DFT results

| Crystal | Space group | System | Theory | Remark | Mean electron effective mass [m_e] |
|---|---|---|---|---|---|
| Ag3SO4F | P-43m | -3.6% biaxial strain in the (001) plane, other dimensions held | GGA-PBEsol | - | 0.41 |
| rhombohedral Sc₃Y₂Ga₂N₇ | R3m | at p = 12 GPa | r2SCAN meta-GGA | - | 0.37 |
| orthorhombic SNF₃ | Pnma | at p = 4 GPa | r2SCAN meta-GGA | - | 0.74 |
| CdTaNO2 | P4mm | - | HSE06 hybrid DFT | - | 0.31 |
| hexagonal CaPdO₃ | P6₃mc | - | MGGAC | doubtful | 3.26 |
| rhombohedral Ag₄CuCl₅ | R3m | (0001)-plane biaxial strain: +2.4%, cell clamped out of plane | GFN1-xTB (tight binding) | - | 0.85 |
| monoclinic RbK₂Ag₃C₆ | C2/m | - | EV93 | - | 0.67 |
| tetragonal Ga₂TeSe₄ | I4/m | +2% [001] uniaxial strain, lateral dimensions fixed | DFT-LDA | - | 0.23 |
| murdochite-type Mg₆MnO₈ | - | - | BEEF-vdW | - | 1.64 |
| orthorhombic ordered In₀.₇₅Ga₀.₂₅P | Amm2 | (001)-plane biaxial strain: +2.25%, cell clamped out of plane | r2SCAN meta-GGA | - | 0.07 |
| triclinic FeS₆F₂ | P1̄ | moments aligned ferromagnetically | rev-vdW-DF2 | - | 2.57 |
| trigonal ordered Cs₀.₅K₀.₅Te₀.₅Se₀.₅ | P3m1 | - | MS1 | - | 0.39 |
| monoclinic Ca₂LaPO₆ | P2₁/c | - | r2SCAN meta-GGA | - | 1.05 |
| tetragonal B₂PAs | I4̄2d | -0.8% [001] uniaxial strain | TASK | - | 0.28 |
| zincblende MgSe | F4̄3m | - | mBEEF | - | 0.24 |
| tetragonal BaSnCl₄ | P4/mmm | - | DFT-LDA | - | 0.42 |